First-principles data

harmonic transition-state theory on r2SCAN+rVV10//rev-vdW-DF2 run on the reaction Ru(C2H5)Cp(CO)2* → RuCp(CO)2* + C2H5* on Ru(10-15) precovered with 4.1 C2H5 per nm², 1.69 nm² cell (remark: the same calculation in rev-vdW-DF2 missed its lab check on clean surfaces' barriers; any barrier to entering the layer is left out; may be too fast, as any rise to the separated fragments isn't counted) finished: log10 of the reactive uptake coefficient at 300 °C, excluding site blocking by the layer = 0.0
harmonic transition-state theory on rev-vdW-DF2 run on reaction MoCp(CO)2(NO)* → MoCp(CO)2* + NO* on Mo(110) precovered with 4.6 NH per nm², 1.75 nm² cell (remark: this method missed its lab check on clean surfaces' barriers; the saddle has no imaginary mode on a rigid slab; a lower path, on which other bonds change too, may exist; may be too fast, as any rise to the separated fragments isn't counted) finished: log10 of the reactive uptake coefficient at 300 °C, excluding site blocking by the layer = 0.0